## CuCl(110), reaction Cu* + Cl* + 2 CO(g) → Cu vacancy + CuCl(CO)2(g) at a top Cu atom (originally bonded to 3 Cl), 1.60 nm² cell
ωB97M-V//r²SCAN+rVV10 results
remark: not checked against measurements; the whole slab distorted, so it may not be the real surface
overall reaction energy per atom removed: 0.93 eV

## ScF3(100) at its fivefold site, reaction Sc* + 3 F* + CH3COOH(g) → Sc vacancy + ScF2(CH3COO)(g) + HF(g) at a top Sc atom (originally bonded to 5 F), 1.62 nm² cell
rev-vdW-DF2//r²SCAN+rVV10 results
remark: r2SCAN+rVV10 missed its lab check on which materials etch; includes a rearrangement of the surface; the vacancy's form may be peculiar to r2SCAN+rVV10
overall reaction energy per atom removed: 4.63 eV

## F-terminated bixbyite Y$_2$O$_3$(111) (3.1 F nm⁻²), reaction Y* + 3 F* + 2 H2(g) → Y vacancy + YH2F(g) + 2 HF(g) at a top Y atom (originally bonded to 3 O and 3 F), surface area of 1.94 nm² per cell
ωB97M-V//r²SCAN+rVV10 results
remark: r2SCAN+rVV10 missed its lab check on which materials etch
overall reaction energy per atom removed: 13.67 eV

## fluorinated m-HfO$_2$($\bar{1}$11) with 18.3 F/nm², reaction Hf* + 4 F* + 3 CH3COOH(g) → Hf vacancy + HfF(CH3COO)3(g) + 3 HF(g) at a top Hf atom (originally bonded to 6 F; already out on the surface, 6.3 Å from its lattice site), restructured surface, 1.31 nm² supercell
r²SCAN+rVV10 results
remark: this method missed its lab check on which materials etch; the last uptake includes an O atom's return to its site; the surface has many rebuilt forms, and lower ones may exist; the surface is metastable, as it has a lower form
overall reaction energy per atom removed: 2.68 eV

## (110)-oriented MgF$_2$ surface, reaction Mg* + 2 F* + 2 Hacnac(g) → Mg vacancy + Mg(acnac)2(g) + 2 HF(g) (acnac = 4-iminopent-2-en-2-olate) at a top Mg atom (originally bonded to 5 F), surface area of 1.58 nm² per cell
r²SCAN+rVV10 results
remark: this method missed its lab check on which materials etch
overall reaction energy per atom removed: 5.24 eV

## β-ZrF$_4$ (100) surface, reaction Zr* + 4 F* + 2 NMe3(g) → Zr vacancy + ZrF4(NMe3)2(g) at a top Zr atom (originally bonded to 6 F), surface area of 1.54 nm² per cell
ωB97M-V//r²SCAN+rVV10 results
remark: not checked against measurements
overall reaction energy per atom removed: 1.28 eV

## NiCl2(10-14), reaction Ni* + 2 Cl* + 2 CH3COOH(g) → Ni vacancy + Ni(CH3COO)2(g) + 2 HCl(g) at a top Ni atom (originally bonded to 5 Cl), 1.44 nm² cell
ωB97M-V//r²SCAN+rVV10 results
remark: r2SCAN+rVV10 missed its lab check on which materials etch; a structure isn't fully relaxed; another spin state is close in energy
overall reaction energy per atom removed: 3.73 eV

## (10$\bar{1}$4)-oriented MnCl$_2$ surface, reaction Mn* + 2 Cl* + 2 NMe3(g) → Mn vacancy + MnCl2(NMe3)2(g) at a top Mn atom (originally bonded to 5 Cl), surface area of 1.58 nm² per cell
rev-vdW-DF2//r²SCAN+rVV10 results
remark: not checked against measurements
overall reaction energy per atom removed: 0.23 eV

## bulk solid LaF$_3$ [P-3c1], etch reaction LaF3(s) + 3 Hdmae(g) → La(dmae)3(g) + 3 HF(g) (dmae = 2-dimethylaminoethoxide)
r²SCAN+rVV10 results
overall reaction energy per atom removed: 5.14 eV

## alpha-AlF$_3$ (01$\bar{1}$2), 6-fold coordinated site, reaction Al* + 3 F* + 3 CH4(g) → Al vacancy + Al(CH3)3(g) + 3 HF(g) at a top Al atom (originally bonded to 6 F), surface area of 1.92 nm² per cell
RPBE//r²SCAN+rVV10 results
remark: r2SCAN+rVV10 missed its lab check on which materials etch
overall reaction energy per atom removed: 8.93 eV

## (001)-oriented SnF$_4$ surface, reaction Sn* + 4 F* + NH3(g) → Sn vacancy + SnF3(NH2)(g) + HF(g) at a top Sn atom (originally bonded to 6 F), surface area of 1.65 nm² per cell
HSE06-D3(BJ)//r²SCAN+rVV10 results
remark: r2SCAN+rVV10 missed its lab check on which materials etch
overall reaction energy per atom removed: 4.27 eV

## Ni(111) with an adatom, reaction Ni* + 2 HCl(g) + CO(g) → NiCl2(CO)(g) + H2(g) at the added Ni atom (originally bonded to 3 Ni), 1.30 nm² cell
r²SCAN+rVV10 results
remark: not checked against measurements; another spin state is close in energy
overall reaction energy per atom removed: -1.10 eV

## (111)-oriented BaF$_2$ surface, reaction Ba* + 2 F* + 2 HCOOH(g) → Ba vacancy + Ba(HCOO)2(g) + 2 HF(g) at a top Ba atom (originally bonded to 7 F), surface area of 1.48 nm² per cell
RPBE//r²SCAN+rVV10 results
remark: r2SCAN+rVV10 missed its lab check on which materials etch
overall reaction energy per atom removed: 4.17 eV

## bulk solid Ga$_2$O$_3$ [C2/m], etch reaction 1/2 Ga2O3(s) + 3 HCl(g) + 2 THF(g) → GaCl3(THF)2(g) + 1.5 H2O(g)
rev-vdW-DF2//r²SCAN+rVV10 results
remark: only r2SCAN+rVV10 has a lab check's verdict
overall reaction energy per atom removed: -1.72 eV

## (100)-oriented LiF surface, reaction Li* + F* + PEt3(g) → Li vacancy + LiF(PEt3)(g) at a top Li atom (originally bonded to 5 F), surface area of 1.18 nm² per cell
rev-vdW-DF2//r²SCAN+rVV10 results
remark: not checked against measurements
overall reaction energy per atom removed: 3.05 eV

## fluorinated bixbyite In2O3(111), with 3.4 F per nm², reaction In* + 3 F* + 3 CH3COOH(g) → In vacancy + In(CH3COO)3(g) + 3 HF(g) at a top In atom (originally bonded to 3 O and 3 F), 1.78 nm² cell
ωB97M-V//r²SCAN+rVV10 results
remark: r2SCAN+rVV10 missed its lab check on which materials etch
overall reaction energy per atom removed: 5.16 eV

## bulk solid HfF$_4$ [C2/c], etch reaction HfF4(s) + 3 Htfac(g) → HfF(tfac)3(g) + 3 HF(g) (tfac = trifluoroacetylacetonate)
ωB97M-V//r²SCAN+rVV10 results
remark: only r2SCAN+rVV10 has a lab check's verdict
overall reaction energy per atom removed: 2.04 eV

## GaF$_3$ (01$\bar{1}$2) facet at its site of sixfold coordination, reaction Ga* + 3 F* + 3 Hhfac(g) → Ga vacancy + Ga(hfac)3(g) + 3 HF(g) at a top Ga atom (originally bonded to 6 F), surface area of 2.01 nm² per cell
RPBE//r²SCAN+rVV10 results
remark: r2SCAN+rVV10 missed its lab check on which materials etch
overall reaction energy per atom removed: 1.69 eV

## bulk solid NiF$_2$ [P42/mnm], etch reaction NiF2(s) + 2 PMe3(g) → NiF2(PMe3)2(g)
ωB97M-V//r²SCAN+rVV10 results
remark: only r2SCAN+rVV10 has a lab check's verdict
overall reaction energy per atom removed: 0.84 eV

## fluorinated rutile SnO$_2$(110) surface with F coverage of 9.3 nm⁻², reaction Sn* + 4 F* + 3 SiI4(g) → Sn vacancy + SnFI3(g) + 3 SiFI3(g) at a top Sn atom (originally bonded to 5 O and 1 F), surface area of 1.29 nm² per cell
HSE06-D3(BJ)//r²SCAN+rVV10 results
remark: r2SCAN+rVV10 missed its lab check on which materials etch; sensitive to the slab's thickness
overall reaction energy per atom removed: 2.24 eV

## a-HfOF$_2$, reaction Hf* + 4 F* + SiI4(g) → Hf vacancy + HfF3I(g) + SiFI3(g) at a top Hf atom (originally bonded to 6 F), surface area of 1.39 nm² per cell
HSE06-D3(BJ)//r²SCAN+rVV10 results
remark: r2SCAN+rVV10 missed its lab check on which materials etch; one site of one small amorphous model
overall reaction energy per atom removed: 2.39 eV

## bulk solid CaO [Fm-3m], etch reaction CaO(s) + 2 HCl(g) + 2 CO(g) → CaCl2(CO)2(g) + H2O(g)
r²SCAN+rVV10 results
overall reaction energy per atom removed: 0.10 eV

## amorphous SiO$_2$ presenting 1.4 free OH per nm², reaction Si* + 4 HCOOH(g) → Si vacancy holding 4 H + Si(HCOO)4(g) at a top Si atom (originally bonded to 4 O), surface area of 1.45 nm² per cell
RPBE//r²SCAN+rVV10 results
remark: r2SCAN+rVV10 missed its lab check on which materials etch; a state may be metastable; another Si also takes a fifth neighbour, which the equation doesn't show; one patch of a glass that a learned potential made; the site is in a strained three-membered ring; the surface is metastable, as it has a lower form
overall reaction energy per atom removed: -0.30 eV

## bulk solid PbF$_2$ [Fm-3m], etch reaction PbF2(s) + 2 CH4(g) → Pb(CH3)2(g) + 2 HF(g)
RPBE//r²SCAN+rVV10 results
remark: only r2SCAN+rVV10 has a lab check's verdict
overall reaction energy per atom removed: 4.49 eV

## fluorine-passivated α-Al$_2$O$_3$(0001) with 10.2 fluorine atoms per nm², reaction Al* + 3 F* + 2 N2H4(g) → Al vacancy + AlF3(N2H4)2(g) at a top Al atom (originally bonded to 3 F and 3 O), restructured surface, 1.37 nm² supercell
RPBE//r²SCAN+rVV10 results
remark: not checked against measurements; the surface has many rebuilt forms, and lower ones may exist
overall reaction energy per atom removed: 0.66 eV

## (110)-oriented ZnF$_2$ surface, reaction Zn* + 2 F* + 2 CF3COOH(g) → Zn vacancy + Zn(CF3COO)2(g) + 2 HF(g) at a top Zn atom (originally bonded to 5 F), surface area of 1.65 nm² per cell
RPBE//r²SCAN+rVV10 results
remark: r2SCAN+rVV10 missed its lab check on which materials etch
overall reaction energy per atom removed: 1.68 eV

## bare anatase TiO$_2$(101), reaction Ti* + 4 Htfac(g) → Ti vacancy holding 4 H + Ti(tfac)4(g) (tfac = trifluoroacetylacetonate) at a top Ti atom (originally bonded to 5 O), surface area of 1.55 nm² per cell
RPBE//r²SCAN+rVV10 results
remark: r2SCAN+rVV10 missed its lab check on which materials etch
overall reaction energy per atom removed: 0.79 eV

## a-HfF$_4$, reaction Hf* + 4 F* + 4 Ga(NMe2)3(g) → Hf vacancy + Hf(NMe2)4(g) + 4 GaF(NMe2)2(g) at a top Hf atom (originally bonded to 6 F), surface area of 1.39 nm² per cell
r²SCAN+rVV10 results
remark: this method missed its lab check on which materials etch; one site of one small amorphous model
overall reaction energy per atom removed: 4.83 eV